DFT results

formula	case	theory	remark	result
amorphous oxide of In and Ga in the atomic ratio 1:5	O atom (bonded to 3 Ga at 1.86 to 2.13 Å), no defects, quench #3	r2SCAN	such values missed their lab check; a learned potential made the glass	NQCC C_Q for ¹⁷O 5.72 MHz; quadrupolar asymmetry parameter η_Q 0.27
gallium monoarsenide	Os replacing Ga, net magnetization 1 μB (q = 0), 2 μB (q = -1)	r2SCAN	the spin is unsure; one charge would lose its carrier to a band; this method missed its lab check	acceptor level (0/-) above E_v 1.06 eV; acceptor level (0/-) below E_c -0.11 eV
2H-MoSe2 (P63/mmc) with a substitutional Ge_Se density of 6.7×10²⁰ cm⁻³ (2.08% of the Se sublattice)	non-SOC calculation, bulk layered phase, ordered array of charge-neutral dopants, undoped lattice constants from r2SCAN+rVV10	TASK on r²SCAN+rVV10 geometries	not checked against measurements	theoretical in-gap impurity band centroid above the valence band edge 0.61 eV; theoretical lower edge of the in-gap impurity band relative to the VBM 0.55 eV; theoretical high-energy edge of the impurity band in the forbidden gap, measured from the top of the valence band 0.72 eV; in-gap impurity band filling 0.0 %; projection of the in-gap impurity band onto the Ge atom 29 %; degree of localisation of the in-gap impurity band on the atoms neighbouring Ge 28 %
Si2N2O (amorphous)	reaction Si-N + CH3OH → Si-OCH3 + H-N of one molecule with one Si-N bond, attack at Si bearing 1 O and 3 N, on one 1.74 Å bond picked for its low-lying product, the leaving N shared by 3 Si at 115° and 121° to the bond	PBE0-D3(BJ) on r²SCAN+rVV10 geometries	barely checked against measurements; a learned potential made the glass; other bonds change too; probably about 0.2 eV too low, to judge by coupled cluster on molecules; includes the molecule's move from another atom, where it may react more easily; the attacked bond doesn't fully break	E_act with respect to the molecule's most favorable state next to the bond 1.70 eV
octafluorocyclobutane adsorbed on Si(100)-(2×1), with one NH2 and one H on each dimer, and every NH2 on the same side of the row	coverage 0.85 per nm², intact	r²SCAN+rVV10	-	energy cost of deforming the surface to its adsorbed geometry 0.01 eV; energy cost of distorting the adsorbate from its free geometry to its adsorbed geometry 0.00 eV; interaction energy of the deformed adsorbate and surface -0.36 eV; change in nonlocal dispersion energy on adsorption -0.28 eV
aqueous Br2 oxidizing the Si-Si bond of the silicon model cluster SiH3-SiH3	+3 explicit H2O, 1 M etchant, 1-step oxidation	LC-ωPBE-D3(BJ)/SMD//B3LYP-D4	this method missed its lab check; the change with temperature is unreliable	log₁₀(k_TST/s⁻¹) per bond (80 °C, [etchant] = 1 M) -3.4
gas-phase proton-transfer reaction Ga(CH3)(NH2)2 + NH3 → Ga(NH2)3 + CH4	-	PW6B95-D3(BJ)//ωB97X-D3(BJ)	-	molar reaction enthalpy Δ_rH at T = 298 K -39.7 kJ/mol
monoclinic zirconium(IV) oxide	O self-interstitial adjacent to Ge replacing Zr, charge +2, at a 3-fold site of O, C1 symmetry, atom: the defect's O with the longer distance to its nearest O, with 1 O and 3 Zr as neighbours	r2SCAN	-	largest principal self-force constant with all other atoms frozen 22.9 eV/Å²; middle eigenvalue of the on-site force-constant matrix with all other atoms held fixed 12.6 eV/Å²; self-force constant along the softest principal axis with the rest of the lattice frozen 5.07 eV/Å²